Compound  System  Theory  Remark  Result
β-Si3N4(0001) surface with 6.0 NH2 and 6.0 NH groups per nm²  C atom (in C10H14IrO4; bonded to O and 2 C; one of 4 alike) of the adsorbed product of the step N-H* + Ir(acac)3 → N-Ir(acac)2* + Hacac, surface coverage 0.67 nm⁻²  r²SCAN ΔSCF on r²SCAN+rVV10 geometries  not checked against measurements; the product may have lower forms  initial-state part of the C 1s shift (relative to C bonded to O and 2 C in gaseous Ir(acac)3) 0.07 eV
free pair of neutral chromium and copper atoms  zero of energy at infinitely separated atoms, lowest electronic state obtained  scalar-relativistic ωB97M-V  not checked against measurements  pair potential V(r) at r = 0.25 Å 7558.4 eV; pair potential V(r) at r = 0.3 Å 4876.8 eV; pair potential V(r) at r = 0.35 Å 3324.2 eV; pair potential V(r) at r = 0.4 Å 2364.8 eV; pair potential V(r) at r = 0.45 Å 1646.1 eV; pair potential V(r) at r = 0.5 Å 1150.6 eV